Simulation summary

Calculations on the (001) face of BaBi₂ in P2₁/m, monoclinic (Ba-terminated, with Bi beneath) with r2SCAN+rVV10 yield a work function of 2.27 eV.
Calculations on the (001) surface of SrAu3Al2 in Pnma (ending in Au over Au and 2 Al) with r2SCAN yield a work function of 3.73 eV.
Calculations on the (111) face of AlCoFe₁₄ in Cmmm, orthorhombic (Fe₇Al-terminated, with Fe₇Co beneath) with r2SCAN yield a work function of 4.77 eV.
With r2SCAN, we obtain for the (10-11) face of anti-NiAs-type niobium nitride (Nb-terminated, with N beneath) a work function of 3.71 eV. In the lab, NbN (phase not stated) shows a work function of 3.92 eV.
Calculations on the (100) surface of Au2ZrAl in Fm-3m (ending in half a plane of Au over ZrAl) with r2SCAN yield a work function of 4.69 eV.
Calculations on the (100) face of AlLa₃O in Pm-3m, cubic (LaAl-terminated, with La₂O beneath) with r2SCAN+rVV10 yield a work function of 2.57 eV.
Calculations on the (100) face of Ru₃ScZr₂ in P4/mmm, tetragonal (terminated by a half layer of Ru, with ScZr₂ beneath) with r2SCAN yield a work function of 3.86 eV.
Calculations on the (100) face of Ir₃Si₄ in Pnma, orthorhombic (Si-terminated, with Ir beneath) with r2SCAN yield a work function of 4.69 eV.